Computed values

Within HSE06, Ru4HfSi3 in #229 (remark: doubtful: it includes the strain energy of another functional's geometry) is found to have an enthalpy of mixing ΔH_mix from the Pm-3m end members RuSi and RuHf of 3.878 meV per atom.